Calculated properties

Calculations on monoclinic BaSr5Bi4 (C2/m) with r2SCAN+rVV10 yield a formation energy of -1.1 eV/atom.
Calculations on La2Fe4Co13 (R3m) with r2SCAN meta-GGA yield a formation energy of 0.0 eV/atom.
Calculations on Mg2Au8Al (Immm) with r2SCAN meta-GGA yield a formation energy of -0.4 eV/atom.
With r2SCAN+rVV10, we obtain for rhombohedral AsP3 (R3m) a formation energy of 0.1 eV/atom.
Calculations on monoclinic Rb3NaAu2Sb2 (Pm) with r2SCAN+rVV10 yield a formation energy of -0.5 eV/atom.
Calculations on tetragonal Ca2Rh5SnSi2 (P4/mbm) with r2SCAN meta-GGA yield a formation energy of -0.9 eV/atom.
With r2SCAN+rVV10, we obtain for In2SbP (P-4m2) a formation energy of -0.2 eV/atom.
With r2SCAN meta-GGA, we obtain for tetragonal BaRhCuSb2 (P4/nmm) a formation energy of -0.7 eV/atom.